Relaxed structures from a DFT study of cleavage through a sheet of Zr on Rh sites in the (111) plane of Rh (Fm-3m); 4.0 Zr per nm² or 1 per 4 primitive cells of the plane, neutral cell, cut between atomic planes 2.19 Å apart

They can include metastable forms, forms that only their symmetry keeps from distorting, and reference structures, such as a clean host or a free molecule. Many lattices were held, and may come from another functional. Learned potentials proposed many of the starting structures, and made any amorphous part.

A slab (27 Rh and 1 Zr atoms), relaxed in r2SCAN with the first 4 atoms held:
28
Lattice="5.3743 0 0 2.6871 4.6543 0 0 0 25.7" pbc="T T F"
Rh 1.344 0.775 12.832
Rh 4.031 0.775 12.832
Rh 2.688 3.102 12.832
Rh 5.375 3.102 12.832
Rh 1.344 0.775 6.291
Rh 4.031 0.775 6.301
Rh 2.688 3.102 6.301
Rh 5.375 3.102 6.301
Rh 2.689 1.552 8.444
Rh 5.373 1.552 8.444
Rh 4.031 3.876 8.444
Rh 6.718 3.878 8.449
Rh 0.001 0 10.619
Rh 2.687 0 10.619
Rh 1.344 2.326 10.619
Rh 4.031 2.326 10.633
Rh 2.689 1.551 15.05
Rh 5.374 1.551 15.05
Rh 4.031 3.877 15.05
Rh 6.718 3.878 14.976
Rh 0.005 0.002 17.224
Rh 2.683 0.002 17.224
Rh 1.344 2.321 17.224
Rh 4.031 2.326 17.273
Rh 4.031 0.793 19.399
Rh 2.704 3.093 19.399
Rh 5.359 3.093 19.399
Zr 1.344 0.775 19.603

A periodic cell of the crystal with a sheet of the guest (Rh27Zr), relaxed in r2SCAN:
{"group": "R-3m", "cell": {"a": 5.374, "c": 46.542}, "sites": [["Rh", "6c", 0, 0, 0.1431], ["Rh", "6c", 0, 0, 0.286], ["Rh", "6c", 0, 0, 0.4305], ["Rh", "9e", 0, 0.5, 0], ["Rh", "18h", 0.0004, 0.5002, 0.4288], ["Rh", "18h", 0.0009, 0.5004, 0.8569], ["Rh", "18h", 0.0032, 0.5016, 0.2848], ["Zr", "3a", 0, 0, 0]]}
